First-principles data

TcPbO3 in C2221, #20 by HSE06 -> calculated lowest direct bandgap 2.80 eV
zirconium nitride in P63/mmc, #194, (10-12) face by LDA -> WF 3.89 eV [measured: ZrN (Fm-3m): work function 3.9 eV]
AlVNb2 in Fm-3m, #225, (310) face by r2SCAN+rVV10 -> E_surf 2.38 J m⁻²
yttrium oxyorthogermanate in C2/c, #15 by r2SCAN, without spin-orbit coupling, over all directions -> electron effective mass m* 0.49 mₑ
full-Heusler Co2ScGe by r2SCAN -> maximum local magnetic moment 1.15 Bohr magnetons, μ_0M_s 0.00 T, absolute spin polarisation at the Fermi level 0.00 %, E(lowest non-FM order) − E(FM) -31.3 meV per magnetic atom
Sn13BeMg13SiP28 in C2, #5 by r2SCANh -> calculated electronic band gap 2.36 eV
ScSbS3 in Pnma by r2SCAN -> atomic volume 23.7 Å³/atom
Rb2CdZnH2Te2 in P21/m by r2SCAN+rVV10 -> calculated electronic band gap 2.32 eV
Si5C5H2 in P3m1, #156 by r2SCAN+rVV10 -> energy above the convex hull of competing phases 25 meV per atom
Li2RhBi in F-43m, (111) surface by r2SCAN+rVV10 -> E_surf 0.85 J m⁻²
MgSm2SiO6 in P21/c, #14 by HSE06 (remark: 4f levels left out) -> calculated lowest direct bandgap 6.51 eV, bandgap calculated with spin–orbit coupling (SOC) 6.35 eV
Al3In3Zn4Sb2N12 in P1, #1 by r2SCAN+rVV10 -> calculated electronic band gap 1.07 eV
NdTaO4 in P2 by r2SCAN -> crystallographic density D_x 7.77 g/cm^3, energy above the convex hull of competing phases 42 meV per atom
cadmium titanate in P63/mmc, #194 by HSEsol -> heat of formation -2.27 eV/atom [measured: CdTiO3 (hexagonal, R-3): formation enthalpy -1186.6 kJ/mol (298 K)]
InTlCl2 in Amm2, #38, (100) face by r2SCAN+rVV10 (remark: perhaps lowered by a distortion) -> E_surf 0.24 J m⁻²
Na6WN4 in P42/nmc, (101) surface by r2SCAN -> ionization potential 2.69 eV
AcKSiO4 in Pnma, #62 by HSE06 -> calculated electronic band gap 6.39 eV
Pt4BaSi2 in P4/mmm, #123 by r2SCAN -> magnetic moment per atom 0.00 μB per atom
Sc6NaN2 in P-3m1, #164 by a learned potential, on slabs that it relaxed and DFT didn't -> average surface energy of the equilibrium crystal shape from slabs relaxed with a machine-learned potential rather than DFT 0.95 J m⁻², relative area of the predominant {hkl} family on the equilibrium crystal shape (ECS), from MLIP-optimized slabs without DFT reoptimization 49 %, flatness of the equilibrium crystal shape from slabs relaxed with a machine-learning potential rather than DFT 2.14, equilibrium morphology elongation (slabs optimised with an ML potential, not with DFT) 1, ECS sphericity from MLFF-relaxed slabs without DFT relaxation 0.82
Cu2GeO3 in P63/m, #176 by r2SCAN -> atomic volume 13.8 Å³/atom
lutetium scandate in P-1, #2 by r2SCAN -> heat of formation -3.84 eV/atom
CaRb3IO6 in R-3c, #167 by r2SCAN -> heat of formation -1.63 eV/atom
Cu2SrGeSe4 in Ama2, #40 by HSE06 -> calculated electronic band gap 1.70 eV
wurtzite-kesterite silver zinc tin sulfide by HSE06 -> calculated electronic band gap 1.77 eV